Simulation summary

SnS2 (P-3m1), 1T polytype, in shear on (0001) along [-1100], other stresses relaxed | r2SCAN+rVV10 (remark: the indices depend on the axes' setting, which may be turned 180° about c from the usual one) | interatomic distance of the most elongated Sn-S neighbor pair at 12.2% applied shear strain: 2.579 Å | interatomic distance of the most elongated Sn-S neighbor pair at 14% applied shear strain: 2.579 Å | interatomic distance of the most elongated Sn-S neighbor pair at 17.5% applied shear strain: 2.577 Å